{"formula": "InAs", "sg": "F-43m", "case": "in tension along [211], other stresses relaxed", "xc": "DFT-PBEsol", "tensile Cauchy stress σ at a strain of 25% [GPa]": 9.68}